## NaW2O6 (P4/mmm)
PBE results
modulus of rigidity (G): 117 GPa
elastic modulus: 298 GPa

## K3B6O10Cl (R3m)
r²SCAN results
modulus of rigidity (G): 37 GPa
elastic modulus: 91 GPa

## ScRhAs (P-62m)
r²SCAN results
modulus of rigidity (G): 66 GPa
elastic modulus: 174 GPa

## Rh2PbBi (P-6m2)
r²SCAN results
modulus of rigidity (G): 47 GPa
elastic modulus: 125 GPa

## Y2CH2 (P-3m1)
r²SCAN results
modulus of rigidity (G): 71 GPa
elastic modulus: 171 GPa

## Sc2MgGe2 (P4/mbm)
r²SCAN results
modulus of rigidity (G): 67.4 GPa
elastic modulus: 160 GPa

## ScMgCuP2 (P3m1)
r²SCAN results
modulus of rigidity (G): 48 GPa
elastic modulus: 114 GPa

## Rh2HfSi (P63/mmc)
PBE results
modulus of rigidity (G): 56.9 GPa
elastic modulus: 155 GPa

## Be2As2O7 (Pm)
r2SCAN+rVV10 results
modulus of rigidity (G): 64 GPa
elastic modulus: 165 GPa

## Ho2CoPa4O14 (P4_2/mnm)
r2SCAN+U results
modulus of rigidity (G): 51 GPa
elastic modulus: 137 GPa

## Sr2TlIn (Fm-3m)
r²SCAN results
modulus of rigidity (G): 23.8 GPa
elastic modulus: 56 GPa

## tetragonal AgI (P4/nmm)
r2SCAN+rVV10 results
modulus of rigidity (G): 6 GPa
elastic modulus: 17 GPa
experiment: AgI (β, P63mc): shear modulus = 4.4 GPa, Young's modulus = 12 GPa

## Na2B3O (I4/mmm)
r2SCAN+rVV10 results
modulus of rigidity (G): 59 GPa
elastic modulus: 149 GPa

## Li3CaF5 (Cmcm)
r²SCAN results
modulus of rigidity (G): 42 GPa
elastic modulus: 106 GPa

## orthorhombic Sr2Si
r2SCAN+rVV10 results
modulus of rigidity (G): 19 GPa
elastic modulus: 48 GPa

## Mn2NiHg2 (I4/mmm)
r²SCAN results
modulus of rigidity (G): 13 GPa
elastic modulus: 37.1 GPa